Computed values

Calculations on Zr3Ni8Ga (space group R3m) with r2SCAN yield a mean atoms-in-molecules (AIM) basin volume for Zr of 13.4 Å³, a mean atoms-in-molecules (AIM) basin volume for Ni of 13.0 Å³ and a mean atoms-in-molecules (AIM) basin volume for Ga of 15.0 Å³.
Calculations on CaPd2Zn (space group R-3m) with r2SCAN yield a mean atoms-in-molecules (AIM) basin volume for Ca of 14.1 Å³, a mean atoms-in-molecules (AIM) basin volume for Pd of 23.8 Å³ and a mean atoms-in-molecules (AIM) basin volume for Zn of 16.5 Å³.
With r2SCAN, we obtain for Mg4Pd3Cu (space group R-3m) a mean atoms-in-molecules (AIM) basin volume for Mg of 5.6 Å³, a mean atoms-in-molecules (AIM) basin volume for Pd of 27.0 Å³ and a mean atoms-in-molecules (AIM) basin volume for Cu of 21.6 Å³.
With r2SCAN, we obtain for BaH2SiP4O14 (space group P-1) a mean atoms-in-molecules (AIM) basin volume for Ba of 25.6 Å³, a mean atoms-in-molecules (AIM) basin volume for H of 1.3 Å³, a mean atoms-in-molecules (AIM) basin volume for Si of 2.4 Å³, a mean atoms-in-molecules (AIM) basin volume for P of 2.8 Å³ and a mean atoms-in-molecules (AIM) basin volume for O of 15.3 Å³.
Calculations on PdNb3S6 (space group P6322) with r2SCAN yield a mean atoms-in-molecules (AIM) basin volume for Pd of 15.5 Å³, a mean atoms-in-molecules (AIM) basin volume for Nb of 13.0 Å³ and a mean atoms-in-molecules (AIM) basin volume for S of 21.2 Å³.
With r2SCAN+rVV10, we obtain for C9H3FMn2O6 (space group C2/c) a mean atoms-in-molecules (AIM) basin volume for Mn of 10.3 Å³, a mean atoms-in-molecules (AIM) basin volume for H of 6.9 Å³, a mean atoms-in-molecules (AIM) basin volume for C of 8.8 Å³, a mean atoms-in-molecules (AIM) basin volume for O of 16.0 Å³ and a mean atoms-in-molecules (AIM) basin volume for F of 13.1 Å³.
Calculations on Ca2Au2Sn (space group C2/c) with r2SCAN yield a mean atoms-in-molecules (AIM) basin volume for Ca of 14.5 Å³, a mean atoms-in-molecules (AIM) basin volume for Au of 30.0 Å³ and a mean atoms-in-molecules (AIM) basin volume for Sn of 32.1 Å³.
Calculations on Mo2Ni3Pt3 (space group Immm) with r2SCAN yield a mean atoms-in-molecules (AIM) basin volume for Mo of 12.9 Å³, a mean atoms-in-molecules (AIM) basin volume for Ni of 10.6 Å³ and a mean atoms-in-molecules (AIM) basin volume for Pt of 17.0 Å³.
Calculations on AuSn4Te5 (space group I4/mmm) with r2SCAN+rVV10 yield a mean atoms-in-molecules (AIM) basin volume for Au of 25.3 Å³, a mean atoms-in-molecules (AIM) basin volume for Sn of 24.8 Å³ and a mean atoms-in-molecules (AIM) basin volume for Te of 34.4 Å³.
With r2SCAN+rVV10, we obtain for UO2F2 (space group R-3m) a mean atoms-in-molecules (AIM) basin volume for U of 14.4 Å³, a mean atoms-in-molecules (AIM) basin volume for O of 17.2 Å³ and a mean atoms-in-molecules (AIM) basin volume for F of 12.9 Å³.
With r2SCAN, we obtain for AgZnF6 (space group P-31c) a mean atoms-in-molecules (AIM) basin volume for Ag of 11.1 Å³, a mean atoms-in-molecules (AIM) basin volume for Zn of 8.1 Å³ and a mean atoms-in-molecules (AIM) basin volume for F of 13.4 Å³.
With r2SCAN, we obtain for Sc2PdPtSb2 (space group Pm) a mean atoms-in-molecules (AIM) basin volume for Sc of 11.4 Å³, a mean atoms-in-molecules (AIM) basin volume for Pd of 22.9 Å³, a mean atoms-in-molecules (AIM) basin volume for Pt of 26.4 Å³ and a mean atoms-in-molecules (AIM) basin volume for Sb of 27.8 Å³.
Calculations on KEuCu2Te4 (space group P4mm) with r2SCAN+rVV10 yield a mean atoms-in-molecules (AIM) basin volume for K of 20.8 Å³, a mean atoms-in-molecules (AIM) basin volume for Eu of 20.1 Å³, a mean atoms-in-molecules (AIM) basin volume for Cu of 15.3 Å³ and a mean atoms-in-molecules (AIM) basin volume for Te of 35.7 Å³.
Calculations on LaPd2Al5 (space group Immm) with r2SCAN yield a mean atoms-in-molecules (AIM) basin volume for La of 22.9 Å³, a mean atoms-in-molecules (AIM) basin volume for Pd of 32.8 Å³ and a mean atoms-in-molecules (AIM) basin volume for Al of 12.0 Å³.
With r2SCAN, we obtain for Gd3Co (space group Pnma) a mean atoms-in-molecules (AIM) basin volume for Gd of 26.2 Å³ and a mean atoms-in-molecules (AIM) basin volume for Co of 28.2 Å³.
Calculations on La2Ir4GeP3 (space group P-4m2) with r2SCAN yield a mean atoms-in-molecules (AIM) basin volume for La of 19.1 Å³, a mean atoms-in-molecules (AIM) basin volume for Ir of 19.4 Å³, a mean atoms-in-molecules (AIM) basin volume for Ge of 13.2 Å³ and a mean atoms-in-molecules (AIM) basin volume for P of 14.8 Å³.
Calculations on AgTi3Se6 (space group R-3) with r2SCAN yield a mean atoms-in-molecules (AIM) basin volume for Ag of 18.9 Å³, a mean atoms-in-molecules (AIM) basin volume for Ti of 9.8 Å³ and a mean atoms-in-molecules (AIM) basin volume for Se of 29.2 Å³.
With r2SCAN+rVV10, we obtain for Bi2Te (space group I41/amd) a mean atoms-in-molecules (AIM) basin volume for Bi of 32.1 Å³ and a mean atoms-in-molecules (AIM) basin volume for Te of 40.0 Å³.
With r2SCAN, we obtain for La3YAl2 (space group Pmc21) a mean atoms-in-molecules (AIM) basin volume for La of 28.1 Å³, a mean atoms-in-molecules (AIM) basin volume for Y of 22.4 Å³ and a mean atoms-in-molecules (AIM) basin volume for Al of 36.4 Å³.
Calculations on Zn2Sn2AsP3 (space group C2) with r2SCAN yield a mean atoms-in-molecules (AIM) basin volume for Zn of 15.1 Å³, a mean atoms-in-molecules (AIM) basin volume for Sn of 22.6 Å³, a mean atoms-in-molecules (AIM) basin volume for As of 29.1 Å³ and a mean atoms-in-molecules (AIM) basin volume for P of 27.1 Å³.
With r2SCAN+rVV10, we obtain for KAmPo2 (space group R-3m) a mean atoms-in-molecules (AIM) basin volume for K of 23.0 Å³, a mean atoms-in-molecules (AIM) basin volume for Am of 24.5 Å³ and a mean atoms-in-molecules (AIM) basin volume for Po of 54.4 Å³.
Calculations on SrNi2As2 (space group P4/nmm) with r2SCAN yield a mean atoms-in-molecules (AIM) basin volume for Sr of 16.9 Å³, a mean atoms-in-molecules (AIM) basin volume for Ni of 13.9 Å³ and a mean atoms-in-molecules (AIM) basin volume for As of 20.6 Å³.
With r2SCAN, we obtain for Y8Pd2Cu (space group C2/m) a mean atoms-in-molecules (AIM) basin volume for Y of 22.1 Å³, a mean atoms-in-molecules (AIM) basin volume for Pd of 38.8 Å³ and a mean atoms-in-molecules (AIM) basin volume for Cu of 37.7 Å³.
Calculations on K2AcReO6 (space group Fm-3m) with r2SCAN yield a mean atoms-in-molecules (AIM) basin volume for K of 19.4 Å³, a mean atoms-in-molecules (AIM) basin volume for Ac of 21.6 Å³, a mean atoms-in-molecules (AIM) basin volume for Re of 8.5 Å³ and a mean atoms-in-molecules (AIM) basin volume for O of 15.7 Å³.